Calculations on a 5-atom Nb cluster on bare GaN(10-10) (lowest form found, unreacted with the surface) with rev-vdW-DF2 (remark: the same calculation in r2SCAN+rVV10 missed its lab check; a larger cell may hold a lower, longer shape) yield a formation energy per atom with respect to bulk metal of 1.44 eV.